First-principles data

Na₂AsPS₄ (space group P1), uniaxial strain ε = -1% along [001]
functional: r2SCAN
lowest optical phonon frequency at Γ (imaginary shown as negative): 62.72 cm⁻¹
mean clamped-ion dielectric constant: 4.883
direction-averaged n(0): 2.210

BeCu₂Cl₄ (space group I4̄2m), under an applied pressure of 4 GPa
functional: HSE06
computed Eg^dir: 4.154 eV

ZrAgPdAu (space group Pmmm)
functional: HSE06
computed band gap Eg: 0.00 eV

Zr₂TiHfO₈ (space group C222), at the lattice parameters of Zr₂TiGeO₈
functional: r2SCAN0
computed Eg^dir: 5.917 eV